Calculated properties

Formula, Symmetry, System, Functional, Remark, Result, measured
TiPtSi2, Pmn21, -, RPBE, doubtful: it includes the strain energy of another functional's geometry, E_f -0.53 eV/atom, -
Cu1 O2 Sn1, "P4mm, tetragonal", "nanosheet, 2-layer stack", PBE+D3(BJ), doubtful, cleavage energy Ecl 0.40 J m-2, -
In3 La1, "Pm-3m, cubic", "(111) facet, 11.1 Å thin film", PBE+D3(BJ), -, vacuum work function 3.53 eV, -
ordered InAs0.5P0.5, "P-4m2, tetragonal", "antimony-on-arsenic substitution, 1 of 8 replaced", GGA-PBE, -, substitution energy E_sub 0.46 eV, -
ordered Ga0.75Al0.25As0.75Sb0.25, "P3m1, trigonal", -, GGA-PBE, -, E_f -0.30 eV/atom, -
M'-type yttrium tantalate, -, "(010) facet, 10.8 Å thin film", vdW-DF2, doubtful: it includes the strain energy of another functional's geometry, surface energy γ 0.71 J m-2, -
beta-Si3N4, P63/m, -, HSE, -, calculated largest energy gap near the Fermi level 5.755 eV; calculated ε(lowest unoccupied) − ε(highest occupied) 5.755 eV, Si3N4 (amorphous): band gap 5.0 eV (298 K)
orthorhombic GeS, Pnma, -, HSE, -, calculated electronic band gap 1.74 eV, band gap 1.65 eV